DFT results

DFT-PBEsol run on HgPb3Se2Te2 [R3m, No. 160] (remark: without LO-TO splitting) finished: highest zone-center phonon frequency = 134 cm-1